Computed values

compound  symmetry  case  functional  remark  defect formation enthalpy ΔHf [eV]
SrCa2In2Ge  Cmcm, No. 63  neutral indium-site vacancy (V_In), 36-atom cell, from the pure elements  MACE-MPA-0 (machine-learned potential)  -  1.1
GaAlSSe2  Cc  neutral Se vacancy (next to 2 Al and 1 Ga), 30-atom cell, from the pure elements  r²SCAN+D3(BJ)  doubtful: it includes the strain energy of another functional's geometry  3.6